{"compound": "Hf2TeSe", "space_group": "P-6m2, hexagonal", "system": "(11-21) facet", "method": "r²SCAN", "E_surf [J m-2]": 1.3}
{"compound": "BiHg3SeS3Br", "space_group": "P63mc", "system": "(10-13) surface", "method": "r²SCAN+rVV10", "remark": "perhaps lowered by a distortion", "E_surf [J m-2]": 0.4}
{"compound": "TaRu3B", "space_group": "Pm-3m", "system": "(100) surface", "method": "r²SCAN", "E_surf [J m-2]": 2.7}
{"compound": "CuSO4·5H2O", "space_group": "P-1, triclinic", "system": "(102) facet", "method": "r²SCAN+rVV10", "E_surf [J m-2]": 0.3}
{"compound": "YRhSb", "space_group": "P-62m, hexagonal", "system": "(30-32) facet", "method": "r²SCAN", "E_surf [J m-2]": 1.0}
{"compound": "ScAlCO", "space_group": "P6_3mc, hexagonal", "system": "(10-10) facet", "method": "r²SCAN", "remark": "may be polar", "E_surf [J m-2]": 3.0}
{"compound": "Cs3SrPtBi", "space_group": "Pmn2_1, orthorhombic", "system": "(021) facet", "method": "r²SCAN", "remark": "perhaps lowered by a distortion", "E_surf [J m-2]": 0.3}
{"compound": "Zr3Ti2Fe2Pd4Sn5", "space_group": "P42/nmc", "system": "(100) surface", "method": "r²SCAN", "E_surf [J m-2]": 1.7}